DFT results

Formula  Space group  System  Functional  Remark  Result
reactant complex of the gas-phase reaction MoO2(acac)2 + C6H5OH → MoO(OC6H5)(acac)2(OH)  -  singlet; second reactant: a molecular model of a phenolic hydroxyl; surface modeled: an oxidised carbon mask, or a resist; acac: acetylacetonate  ωB97M-V//ωB97X-D3(BJ)  not checked against measurements  enthalpy minus the summed enthalpies of the isolated reactants, all at 298 K -52.6 kJ mol⁻¹
a-Zn$_2$SiO$_4$  -  reaction Si-O + H2 → Si-H + H-O of one molecule with one Si-O bond, at one 1.65 Å bond picked for a low product, with the attacked Si bonded to 4 O, and the leaving O to 1 Si and 2 Zn at angles of 91° and 111° to the bond  transition-state theory on r2SCAN+rVV10  not checked against measurements; a learned potential made the glass; other bonds change too; reducing the cations instead may be far more favourable; no tunnelling or back reaction  log10 of the pre-exponential factor in s⁻¹ at 25 °C, including the zero-point contribution 12.6; log10 of the pre-exponential factor in s⁻¹ at 400 °C, including the zero-point contribution 12.3; log10 of the pre-exponential factor in s⁻¹ at 900 °C, including the zero-point contribution 12.1
Ni(111) with an adatom  -  reaction Ni* + CO(g) → Ni(CO)(g) at the added Ni atom (originally bonded to 3 Ni), 1.30 nm² cell  r2SCAN+rVV10  not checked against measurements  overall reaction energy per atom removed 1.41 eV
hydroxylated α-Al2O3(0001), with 15.3 bridging OH per nm²  -  O atom (in a molecule with no bond to the surface; bonded to C and Si; accepting 2 H bonds from O) of intact adsorbed SiMe3(OMe), coverage 0.73 per nm²  r2SCAN+rVV10  -  bond distance R(O–C) 1.43 angstrom; bond distance R(O–Si) 1.67 angstrom; shortest accepted hydrogen-bond distance r(H···A) with O as donor 1.95 angstrom; perpendicular height above the outermost heavy atom of the adsorbate-free substrate 2.6 angstrom
transition state 1 in the aqueous-phase Sc–O scission of the Sc$_2$O$_3$ model cluster ScCl$_2$(H$_2$O)-OSc(OH)$_2$(H$_2$O) by HCl  -  3 further explicit waters, etchant at 1 mol/L, its parts already together, a path on which the metal first binds the new group; at this point: Sc-Cl forms  B3LYP-D4/C-PCM  -  Sc–O_LG distance (LG: leaving group) 2.044 angstrom; imaginary frequency magnitude 81 cm^-1; Sc···Cl distance for the bond being formed 3.299 angstrom; angle between the forming bond and the leaving-group bond 76 degrees
4H-carborundum  -  vanadium atom occupying a silicon lattice site paired with a silicon vacancy defect, 4H polytype, charge -1, spin 1, on the hexagonal site of Si and the quasi-cubic site of Si, about Cs symmetry, nucleus: Si with 4 C at 1.83 to 1.91 Å, 3.68 Å from the atom with the most spin, mean of 2 alike  r2SCAN on HSE06 geometries  -  site spin magnetisation (Voronoi-cell integration) 0.005 electrons
HfZrO4  Pc  C on O's site next to F on O's site, polar orthorhombic phase, Hf and Zr in alternate (001) planes, charge -2, spin 1/2, on the O site with 1 Hf and 2 Zr at a mean 2.11 Å and the O site with 2 Hf and 2 Zr at a mean 2.19 Å, about C1 symmetry, nucleus: Zr with 6 O at 2.11 to 2.43 Å and 1 F at 2.14 Å, with the most spin  DD-PBE0 on HSE06 geometries  hardly checked against measurements for such a metal; the orbital term is left out, and may be large; the isotropic part lacks core polarization  axial hyperfine parameter b of ⁹¹Zr (defined by A∥ = a + 2b) -12.2 MHz
wurtzite ZnO, clean (10$\bar{1}$0) surface  -  ordered monolayer of the carboxylic acid C12H24O3 (R-COOH → RCOO* + H*, R = 11-hydroxyundecyl, H* on a surface anion), 2.98 molecules per nm², 1 per cell  BEEF-vdW on rev-vdW-DF2 geometries  not checked against measurements  reaction energy per molecule relative to the uncoated surface and gas-phase molecules (negative = favorable) -2.81 eV
rock salt zirconium(III) nitride  Fm$\bar{3}$m  nickel atom occupying a zirconium lattice site  r²SCAN  not checked against measurements  algebraically smallest eigenvalue of P$_{ij}$, the elastic dipole tensor (positive if the crystal expands) -2.8 eV; P$_2$, elastic dipole tensor eigenvalue with P$_1$ ≤ P$_2$ ≤ P$_3$ (positive for expansion) -2.8 eV; largest principal value of the elastic dipole tensor (positive for lattice expansion) 2.0 eV
the aqueous oxidation of the Ge-H bond of GeH2(GeH3)-H (a cluster model of germanium) by H2O2 with F⁻  -  3 further explicit waters, etchant at 1 mol/L, its parts already together, one-step oxidation  ωB97M-V/SMD//B3LYP-D4  this method missed its lab check; B3LYP-D4 and ωB97M-V disagree, so the saddle may be misplaced; probably too high, as this functional overestimates saddles with a long O-O bond; ωB97M-V's barriers for Ge and SiGe are far above those from measured etch rates  gas-phase electronic contribution to ΔG‡ at 25 °C 137.1 kJ mol⁻¹; continuum solvation term of the activation Gibbs energy ΔG‡ at 25 °C -5.1 kJ mol⁻¹; zero-point energy contribution to the Gibbs free energy of activation at 25 °C -8.8 kJ mol⁻¹; thermal contribution to the activation enthalpy (excluding zero-point energy) at 25 °C 3.4 kJ mol⁻¹; ΔG‡ − ΔH‡ at 25 °C (entropic term, −TΔS‡) 40.9 kJ mol⁻¹
α-AlF3(11-20)  -  reaction AlI2* + F* + HI(g) → AlI3* + HF(g) at a top Al atom (originally bonded to 5 F), 1.39 nm² cell  HSE06-D3(BJ)//r2SCAN+rVV10  not checked against measurements; a state may be metastable  reaction energy for uptake of the ligand 1.00 eV
a single Pt adatom on monolayer WS2 under 3% of biaxial tension  -  -  r2SCAN+rVV10  -  nearest-neighbor S distance at the lowest-energy site 2.31 angstrom; vertical adatom height in the most favourable adsorption site, referenced to the clean surface's outermost atom 1.18 angstrom; Bader partial charge at the energetically preferred site 0.05 e; adatom local spin magnetic moment, magnitude, by Hirshfeld analysis at the energetically most favorable site 0.00 Bohr magnetons
1T-PtSe$_2$-monolayer-supported Sb2 cluster  -  lowest flat-lying form  r2SCAN+rVV10  -  shortest Sb-Sb distance in the cluster 2.61 angstrom; nearest-neighbour distance to surface Se 2.69 angstrom; sum of the Bader charges of the cluster atoms 0.34 e; cluster net spin magnetic moment from Hirshfeld analysis 0.0 Bohr magnetons; metal–support adhesion energy of the whole cluster, with the free cluster held in its adsorbed shape (positive if bound) 0.64 eV
antiparallel bilayer of GaSe-type AlSe in AbbA CbbC stacking  -  sites lettered from the bottom, anions in capitals  HSE06 on r2SCAN+rVV10 geometries  not checked against measurements  VBM relative to the vacuum level above (at 0.21 of the way from Γ to K) -6.094 eV; layer 1 character of the valence-band maximum (bottom layer = 1) 50 %; layer 2 character of the valence-band maximum (bottom layer = 1) 50 %; CBM energy vs. the upper vacuum level (at 0.92 of Γ→M) -3.721 eV; share of the CBM partial charge density in layer 1 from the bottom 50 %; share of the CBM partial charge density in layer 2 from the bottom 50 %
hafnium(IV) oxide  Pca2$_1$  magnesium atom occupying a hafnium lattice site paired with a silicon atom occupying a hafnium lattice site, charge -3, spin 1/2, about C1 symmetry, nucleus: O with 1 Si at 1.67 Å, 1 Mg at 2.11 Å and 1 Hf at 2.14 Å, 1.67 Å from the atom with the most spin  DD-PBE0 on HSE06 geometries  the electron may be partly the host's own; the sign means little, as η is near 1  nuclear quadrupole coupling constant of ¹⁷O 2.89 MHz
breakdown of Hf(NH)I$_3$ already adsorbed on Hf/N-terminated HfN(100) into HfI$_3$* and NH*  -  -  r2SCAN+rVV10//rev-vdW-DF2  this method puts whole depositions too far uphill  reaction energy E$_{rxn}$, non-interacting separate adsorbates 2.12 eV